HSE06 hybrid DFT gives NiFeCaP2 (space group I-4m2) a computed band gap of 0.00 eV.

HSE06 hybrid DFT predicts that MoK3O4 (space group Pmn21) has a computed band gap of 1.52 eV.

HSE06 hybrid DFT predicts that FeNiBr6 (space group C2/m) has a computed band gap of 0.00 eV.

r2SCAN meta-GGA gives SnIrCoMg (space group F-43m) a computed band gap of 0.00 eV.

r2SCAN meta-GGA gives AuPt2Fe (space group R-3m) a computed band gap of 0.00 eV.

r2SCAN meta-GGA predicts that CdAgYF6 (space group P42nm) has a computed band gap of 2.61 eV.

HSE06 hybrid DFT gives Mo3Fe2Li2O12 (space group Pbcn) a computed band gap of 2.68 eV.

HSE06 hybrid DFT predicts that Rb3SbS4 (space group Pnma) has a computed band gap of 3.27 eV.

r2SCAN meta-GGA gives Pt3Au5 (space group Cmmm) a computed band gap of 0.00 eV.

HSE06 hybrid DFT predicts that TaY3O7 (space group C2221) has a computed band gap of 5.18 eV.

r2SCAN meta-GGA predicts that ZnAuSc (space group P-6m2) has a computed band gap of 0.00 eV.

HSE06 hybrid DFT gives CuF2 (space group Pbcn) a computed band gap of 4.85 eV.

HSE06 hybrid DFT predicts that Pb3B2O6 (space group C2/m) has a computed band gap of 3.75 eV.

HSE06 hybrid DFT gives Ta3Ca2Ba5O15 (space group I4/m) a computed band gap of 0.00 eV.

r²SCAN+rVV10 predicts that LuTiO3I (space group C2/m) has a computed band gap of 1.96 eV.

HSE06 hybrid DFT gives K2PdO6H6 (space group R-3) a computed band gap of 3.79 eV.

HSE06 hybrid DFT predicts that HgTl2GeTe4 (space group I-42m) has a computed band gap of 0.41 eV.

HSE06 hybrid DFT gives SnAl2OCl6 (space group P21/c) a computed band gap of 4.93 eV.

HSE06 hybrid DFT predicts that SnAu6Pd (space group Amm2) has a computed band gap of 0.00 eV.

HSE06 hybrid DFT gives AgFr2As (space group Cmcm) a computed band gap of 1.26 eV.

r²SCAN+rVV10 predicts that C18H15Cl2NO3 (space group P-1) has a computed band gap of 2.50 eV.

HSE06 hybrid DFT gives MnGeS4 (space group C2/m) a computed band gap of 0.92 eV.

HSE06 hybrid DFT gives ZnNiGe (space group I4/mmm) a computed band gap of 0.00 eV.

r2SCAN meta-GGA predicts that CrW5V6 (space group Immm) has a computed band gap of 0.00 eV.